Calculated properties

compound	space group	case	functional	remark	result
diamond (carbon)	-	Sn<sub>C</sub>-O<sub>C</sub> associate, charge -1, spin 1/2, about C1 symmetry, nucleus: C with 4 C at 1.52 to 1.55 Å, 2.28 Å from the atom with the most spin	PBEsol on HSE06 geometries	-	¹³C Fermi contact term a 48.6 MHz; ¹³C anisotropic hyperfine parameter b (A∥ = a + 2b) 4.47 MHz; Voronoi atomic spin population ρ 0.043 electrons
3C-SiC	F-43m	C on Si's site next to N on C's site, 3C polytype, charge 0, spin 1/2, about C3v symmetry, nucleus: C with 1 C at 1.56 Å and 3 Si at 1.91 to 1.94 Å, 1.56 Å from the atom with the most spin, mean of 3 alike	r2SCAN on HSE06 geometries	in a test radical the isotropic part was over 25% off the all-electron value	¹³C Fermi contact term a -12.0 MHz; ¹³C anisotropic hyperfine parameter b (A∥ = a + 2b) 0.65 MHz